DFT results

Compound & System & Functional & Remark & Oxygen-17 quadrupolar coupling C_Q [MHz] \\
\hline
amorphous InGaZnO4 of low density (5.53 g/cm³) & O atom (bonded to 2 In and 1 Ga at 1.92 to 2.14 Å), defect-free, quenched sample 4 & r²SCAN with semicore states & such values missed their lab check; a learned potential made the glass & 4.77 \\